Computed values

Al3CrO6 (space group R3); r2SCAN+U; bulk modulus K: 250 GPa
RbSrLa(PO4)2 (space group P64); PBEsol; bulk modulus K: 85 GPa
PdRuO₄ (space group P2/m); r2SCAN; bulk modulus K: 222 GPa
LiCu4Mg5(SO4)5F5 (space group P-1); r2SCAN; bulk modulus K: 62 GPa
KCuNpS3 (space group Cmcm); r2SCAN; bulk modulus K: 36 GPa
LiVO₃ (space group C2/c); r2SCAN; bulk modulus K: 20 GPa
Au4AlS2 (space group P-3); r2SCAN; bulk modulus K: 100 GPa
Hg7SnP4Br6 (space group P213); r2SCAN+rVV10; bulk modulus K: 45 GPa
Ba₂OTe (space group P4/nmm); r2SCAN; bulk modulus K: 38 GPa
Ba2Ti3TaAs4O2 (space group Cmmm); r2SCAN; bulk modulus K: 82 GPa
GaGeSe (space group R3̄m); r2SCAN+rVV10; bulk modulus K: 39 GPa
Nb₃Ge₂ (space group P4/mbm); r2SCAN; bulk modulus K: 187 GPa
MgZnSiO₄ (space group Imma); r2SCAN; bulk modulus K: 181 GPa
TiWCo6 (space group P4/mmm); r2SCAN; bulk modulus K: 247 GPa
Pd₄Se (space group P4̄2₁c); r2SCAN; bulk modulus K: 149 GPa
Ta₂WO₈ (space group Cmcm); r2SCAN+rVV10; bulk modulus K: 165 GPa
ScZrCo₂Si₂ (space group P6̄2m); r2SCAN; bulk modulus K: 143 GPa
La2NiCu2 (space group Cmcm); r2SCAN; bulk modulus K: 58 GPa
Ag₁₆Cd₇TcSi₈Te₈Se₂₄ (space group Cm); r2SCAN; bulk modulus K: 47 GPa
Nb₂MoCN₂ (space group Pmm2); r2SCAN; bulk modulus K: 341 GPa
CrMn₅RhIr₅Pd (space group I4mm); r2SCAN; bulk modulus K: 212 GPa
ScNbCo₂Si₂ (space group Pmn2₁); r2SCAN; bulk modulus K: 175 GPa
Ti₄Hg₂C₂N (space group P3̄m1); r2SCAN; bulk modulus K: 153 GPa
Ca2MgCo2Si2 (space group I4/mmm); r2SCAN+rVV10; bulk modulus K: 64 GPa
NaMg₂InTe₄ (space group I4̄2m); r2SCAN+rVV10; bulk modulus K: 32 GPa
CaSc₃O₅ (space group Cmcm); r2SCAN; bulk modulus K: 165 GPa
Ag₄Cd₂Al₃ (space group R3̄m); PBEsol; bulk modulus K: 97 GPa
Sc₄Mg₁₁Si (space group P6̄m2); r2SCAN; bulk modulus K: 45 GPa
CuCo₂O₃(OH) (space group P2₁/m); r2SCAN+U; bulk modulus K: 168 GPa
Zn₃N₂ (space group P6₃mc); r2SCAN; bulk modulus K: 116 GPa
K2MgSnSe4 (space group I-42m); r2SCAN+rVV10; bulk modulus K: 26 GPa
Sc₆RuSb₂ (space group P6̄2m); r2SCAN; bulk modulus K: 81 GPa